Simulation summary

## half-Heusler DyNiSb
r2SCAN+rVV10 results
remark: 4f levels left out
computed Eg (direct): 1.35 eV